With rev-vdW-DF2//r2SCAN+rVV10, we obtain for the reaction HfCpCl3 → Hf(C5H5)Cl2* + Cl* (HfCpCl3 = trichloro(cyclopentadienyl)hafnium) at a full inhibitor layer of acetylacetone (enol) (bound by Hacac → C5H7O2* + ½ H2; 2.7 per nm²) on clean W(110) surface (slab cell with a surface area of 1.48 nm²) (remark: not checked against measurements) a reaction energy (from the separated reactants to the adsorbed products) of 1.16 eV.
With rev-vdW-DF2, we obtain for RuI₂ adsorbed on the Ru(0001) surface a net Bader charge on the adsorbate of -0.26 e, a work function change on adsorption (one adsorbate per 1.02 nm²) of -0.73 eV and a highest harmonic wavenumber of the adsorbate of 178 cm-1.
With r2SCAN+rVV10, we obtain for a single C atom on a freestanding h-BN monolayer with one B vacancy (transition-state structure for through-plane transport) a harmonic wavenumber of the guest with the sheet held still (highest mode) of 1146 cm-1, a harmonic wavenumber of the guest with the sheet held still (2nd highest mode) of 1143 cm-1 and a harmonic wavenumber of the guest with the sheet held still (3rd highest mode, negative if imaginary) of -260 cm-1.
Calculations on an F atom (bonded to Al and Ru of the surface; one of 2 alike) of reacted NF3 (split into N (on Al and Ru) and 3 × F (on Al and Ru)) on bare RuAl(110) (coverage 1.00 per nm²) with PBEsol ΔSCF on r2SCAN+rVV10 geometries (remark: not checked against measurements; other products may be lower) yield a core-level F 1s binding-energy shift (relative to F bonded to N in gaseous NF3, after adding the adsorbate-free surface's work function) of -5.86 eV.